* single Sb atom adsorbed at a close-packed step of Rh(100): RPBE (remark: not checked against measurements) ΔE_ads at the bottom of the step, from the free atom (negative for exothermic adsorption) -4.795 eV
* polar Pca2_1 ZrO2(001) slab between the (110) faces of two molybdenum electrodes shorted together, 8 cation planes thick, bcc Mo strained to fit the film, abrupt single-domain model, polarization counted from cubic fluorite, with 1 O removed for each outermost cation at its top interface, polarized away from the top interface: r²SCAN+rVV10 (remark: not checked against measurements) Pz(film center)/Pz(bulk) 102 %
* vapor-phase conversion of SiH2Br2 and AlH3 into SiH3Br and AlH2Br by exchange of ligands: ωB97X-D3(BJ) S(products) − S(reactants) at 298 K and 1 bar 10.1 J/(mol K), zero-point energy correction to the reaction enthalpy 5.1 kJ/mol
* monoclinic zirconium oxide, V_O-Ga_Zr associate, charge +2, spin 1/2, on the O site with 3 Zr at a mean 2.09 Å, about C1 symmetry, nucleus: O with 1 Ga at 1.97 Å and 2 Zr at 2.18 to 2.68 Å, with the most spin: HSE06 local p-channel spin population (PAW-sphere projection) 0.688 electrons
* gaseous GaCl2(hfac), name: dichloro(hexafluoroacetylacetonato)gallium: binary-encounter-Bethe (BEB) theory on Hartree-Fock orbitals with an ωB97M-V threshold (remark: not checked against measurements) electron-impact TICS at 12 eV 0.121 Å², electron-impact TICS at 15 eV 1.25 Å², electron-impact TICS at 20 eV 4.24 Å², electron-impact TICS at 30 eV 10.8 Å², electron-impact TICS at 50 eV 18.2 Å², electron-impact TICS at 70 eV 21.0 Å²
* Si(001)–Si4O5N2 interface, Si atom (bonded to 1 F at 1.58 Å, 2 O at 1.64 to 1.65 Å and 1 N at 1.75 Å; bonded to the added F; 2.4 Å into the amorphous Si4O5N2 from the interface) at an O vacancy with added F (charge 0; spin moment 1 μB; 2.1 Å into the amorphous Si4O5N2 from the interface) in a stack: PBEsol ΔSCF on HSE06 geometries (remark: atoms' shifts narrowly missed their lab check; one small model of the interface; the mean of any spin-split line; the frozen core made Si's shifts 12% too large in test molecules) defect-induced shift in the Si 2p binding energy of the same atom 0.32 eV
* HfZrO4 (HZO) in Pc, #7, Ta_Hf-La_Zr associate, polar orthorhombic phase, Hf and Zr in alternate (001) planes, charge +1, spin 1/2, about C1 symmetry, nucleus: Hf with 7 O at 2.02 to 2.28 Å, 4.02 Å from the atom with the most spin: PBEsol on HSE06 geometries (remark: a lower, rearranged state exists) atomic spin population (Voronoi partitioning) 0.008 electrons
* Ti at the Σ9 (114)[1-10] symmetric tilt grain boundary in fcc Ir, substituting for Ir 0.9 Å from the boundary plane, one solute atom per 1.25 nm²: r2SCAN (remark: this method missed its lab check) ΔE_seg (bulk Ir substitutional reference, negative = exothermic segregation) -0.35 eV
* amorphous oxide of In and Ga in the atomic ratio 1:1, O atom (bonded to 1 In and 2 Ga; 2.74 Å from the defect) at interstitial H (charge -1; as a hydroxyl; nearest metals Ga at 2.4 Å, In at 2.5 Å, In at 2.6 Å, Ga at 2.6 Å and Ga at 2.8 Å): r2SCAN (remark: such values missed their lab check; a learned potential made the glass; it may ionize in a larger cell; metals trap two of the electrons, and in HSE06 such forms are almost never as stable as charge +1; includes a lasting rearrangement of the glass) electric quadrupole coupling constant C_Q of the O-17 nucleus 4.91 MHz, asymmetry parameter η of the electric field gradient tensor 0.76
* adsorbate-free Cu (111) facet, N atom (bonded to 2 C and Si, and to Cu of the surface; one of 2 alike) of intact adsorbed SiMe(NMe2)3, surface coverage 1.14 nm⁻²: RPBE ΔSCF on r²SCAN+rVV10 geometries (remark: its lab check passed, but had no case like this; the hole is probably overscreened in this small cell) N 1s binding energy (referenced to the Fermi level, calibrated to one measured line) 399.38 eV
* amorphous InGaZnO_x (In/Ga/Zn molar ratio 2/3/1), 11 non-hydroxyl O atoms (those within 4 Å of the defect) at interstitial H (charge -1; as a hydroxyl; nearest metals Ga at 2.3 Å, Zn at 2.5 Å, In at 2.6 Å, Ga at 3.1 Å and In at 3.1 Å): r2SCAN (remark: not checked against measurements; a learned potential made the glass; metals trap two of the electrons, and in HSE06 such forms are almost never as stable as charge +1; includes a lasting rearrangement of the glass; without the cell's charged background, about 0.2 eV higher per unit of positive charge) average initial-state O 1s core-level binding energy shift relative to the same atoms in the defect-free structure -0.26 eV
* hexagonal HfB2 (hafnium diboride) in P6/mmm, #191, bismuth impurity atoms dissolved, rich limits from the elemental reference phases or the onset of spontaneous vacancy formation, neglecting secondary compound phases: r2SCAN (remark: this method missed its lab check; may not be converged with the cell's size; this route is in doubt) equilibrium Ea for Hf-vacancy-assisted diffusion from the ground-state site, Hf-rich 9.94 eV, B-rich equilibrium activation enthalpy of diffusion via V_Hf, with its most stable site as the zero of energy 6.73 eV